Simulation summary

compound	space group	system	theory	remark	result
Ta(NtBu)(NEt2)3 adsorbed on Ru(0001), with a quarter layer of O in hcp hollows (2×2)	-	coverage 0.57 per nm², intact	rev-vdW-DF2	not checked against measurements	E_ads (negative for stable adsorption) -1.96 eV
H-terminated Ge(100)-(2×1) (one H per dimer atom)	-	etch step (*Ge)2(*GeH)GeF + H2O(g) → (*Ge)(*GeH)GeF(OH) + *GeH (H2O breaking the Ge-Ge back bond), 1.28 nm² cell	transition-state theory on HSE06-D3(BJ)//r2SCAN+rVV10	r2SCAN+rVV10 missed its lab check on barriers	base-10 logarithm of the reaction rate in s⁻¹ per unoccupied site, starting from the gaseous reactant at 1 Torr and 25 °C -19.2; base-10 logarithm of the reaction rate in s⁻¹ per unoccupied site, starting from the gaseous reactant at 1 Torr and 250 °C -10.1; base-10 logarithm of the reaction rate in s⁻¹ per unoccupied site, starting from the gaseous reactant at 1 Torr and 600 °C -5.0; log base 10 of the per-second reaction rate constant of the adsorbed species at 25 °C -16.2; log base 10 of the per-second reaction rate constant of the adsorbed species at 250 °C -4.6; log base 10 of the per-second reaction rate constant of the adsorbed species at 600 °C 1.6
amorphous SiO₂ surface with an OH density of 4.1 nm⁻²	-	Mo(CO)6 adsorbed on a full inhibitor layer of bis(dimethylamino)dimethylsilane (bound by SiMe2(NMe2)2 + H* → SiC4H12N* + C2H7N; 2.1 per nm²), 1.45 nm² cell	HSE06-D3(BJ)//r2SCAN+rVV10	not checked against measurements; one patch of a glass that a learned potential made; the slab has a lower form	molecular adsorption energy, E(surface + molecule) − E(surface) − E(molecule) -0.60 eV
InGaZnO₄	P2/m	iridium at the gallium position, with its cations ordered, in its lowest form at each charge	DD-r2SCAN	not checked against measurements	P_min (q = +2, EF at VBM), lowest principal value of the elastic dipole tensor Pij (P > 0 for expansion) 6.2 eV; median eigenvalue of Pij for q = +2 and EF = Ev (positive = lattice expansion) 9.6 eV; maximum eigenvalue of the elastic dipole tensor Pij for q = +2 and EF = E_VBM (positive = expansive) 15.4 eV
hydroxylated monoclinic HfO2(-111), with 2.3 terminal OH and 2.3 bridging OH per nm²	-	Cl atom (in Cl5Si2; bonded to Si, and to Hf of the surface; one of 2 alike) of reacted Si2Cl6 (split into Cl5Si2 (on Hf and O) and Cl (on Hf)), coverage 0.76 per nm²	HSE06 ΔSCF on r2SCAN+rVV10 geometries	its lab check passed, but had no case like this; other products may be lower	Cl 2p3/2 binding energy (referenced to the vacuum level of the adsorbate-free surface, calibrated to one measured line) 204.85 eV
γ-ZrNiH₃	-	r2SCAN structure, axes a < c < b	LAK	-	product of bulk resistivity and electron mean free path for current along a, with constant mean free path 11.8 ×10⁻¹⁶ Ω m²; product of bulk resistivity and electron mean free path for current along b, with constant mean free path 18.4 ×10⁻¹⁶ Ω m²; product of bulk resistivity and electron mean free path for current along c, with constant mean free path 14.1 ×10⁻¹⁶ Ω m²; ρλ product (constant mean free path, from the direction-averaged conductivity) 14.3 ×10⁻¹⁶ Ω m²
c-BN	-	hydrogen at the nitrogen position, charge -2, H relaxed off the site, like an interstitial beside a vacancy, no free-carrier scattering, 1e20 defects/cm³	HSE06 (partly with r2SCAN force constants) + T-matrix and Boltzmann transport	the same calculation in r2SCAN missed its lab check on dopants that give free carriers; the defect's scattering is probably a little low; from a small supercell, whose images affect the defect strongly	lattice thermal conductivity at 300 K with defect scattering from force-constant changes only 345 W m⁻¹ K⁻¹
hydroxyl-terminated α-Al₂O₃(0001) at a bridging OH coverage of 15.3 nm⁻²	-	N atom (in C6H6N; bonded to H and C, and to 2 Al of the surface; donating 2 H bonds to O) of the adsorbed product of the step OH* + aniline → NHPh* + H2O, coverage 0.73 per nm²	r2SCAN ΔSCF on r2SCAN+rVV10 geometries	not checked against measurements; the product may have lower forms	ΔEB(N 1s) relative to N bound to 2 H and C in aniline vapor -3.75 eV; initial-state part of the N 1s shift (relative to N bonded to 2 H and C in gaseous aniline) -2.09 eV; final-state (screening) part of the N 1s shift (relative to N bonded to 2 H and C in gaseous aniline) -1.66 eV